Compound; Theory; E − E_initial [eV]
Si: the Si(001) surface with 1 C, 1 Ge and 1 H added, structure 01dade; r²SCAN; -0.45
HfO2: monoclinic HfO2 with 2 Ti and 2 H added, and 2 Hf removed, structure ecdf39; r²SCAN; -1.28
In2O3: In2O3 with 4 O added, in charge state −2, structure e9414b; r²SCAN; -0.17
SiO2: α-quartz with 1 Al, 1 C and 3 H added, and 2 Si removed, in charge state −1, structure c7435b; PBEsol; -0.09